First-principles data

With BEEF-vdW, we obtain for CsRbNa₄Cu₂S₄ (space group Cmmm, #65) an enthalpy of formation of -1.0 eV per atom.
Calculations on Mo₂Ru₃Ir₂Rh (space group Amm2, #38) with LDA (remark: doubtful: it includes the strain energy of another functional's geometry) yield an enthalpy of formation of -0.2 eV per atom.
With HSE06, we obtain for sulvanite-type Cu₃VTe₄ (space group P4̄3m, #215) (remark: doubtful: it includes the strain energy of another functional's geometry) an enthalpy of formation of -0.4 eV per atom.
Calculations on PbB₂GeO₆ (space group R3̄, #148) with PBEsol yield an enthalpy of formation of -2.0 eV per atom.
Calculations on Ba₂LaSbO₆ (space group C2/m, #12) with r2SCAN+D3(BJ)-ATM yield an enthalpy of formation of -2.9 eV per atom.
With MS1, we obtain for HfZr₂SSe₅ (space group Cm, #8) (remark: doubtful: it includes the strain energy of another functional's geometry) an enthalpy of formation of -1.4 eV per atom.
With LDA, we obtain for PdCu₄In (space group F4̄3m, #216) an enthalpy of formation of -0.1 eV per atom.
With HSE06, we obtain for RbCsZnO₂ (space group I4mm, #107) an enthalpy of formation of -1.2 eV per atom.